Task: estimate the r²SCAN result for Sn_Ga at the Ga core of the 30° Shockley partial dislocation in gallium arsenide (F$\bar{4}$3m, No. 216) (Burgers vector 1/6⟨112⟩, line along ⟨110⟩, glide plane (111), core structure: glide set, with its core atoms paired along the line, one defect per 16.0 Å of line) (remark: this method missed its lab check in Si; includes the potential of a charged line, which depends on the cell).
Answer: binding energy to the dislocation (positive = attractive) at a Fermi level 0.18 eV above the VBM 0.61 eV and binding energy to the dislocation (positive = attractive) at a Fermi level 0.88 eV above the VBM 0.61 eV

Q: What does HSE06 on r2SCAN geometries give for Li_i at the Si-terminated core of the 90° Shockley partial of a basal-plane dislocation in silicon carbide (P6$_3$mc, No. 186) (4H polytype, Burgers vector 1/3⟨1-100⟩, line along ⟨11-20⟩, glide plane (0001), core structure: glide set, with the single-period reconstruction, one defect per 12.3 Å of line) (remark: the same calculation in r2SCAN missed its lab check in Si; the clean core has a lower form, which was corrected for)?
A: The binding energy to the dislocation in charge state +1 (positive = attractive) is 0.33 eV.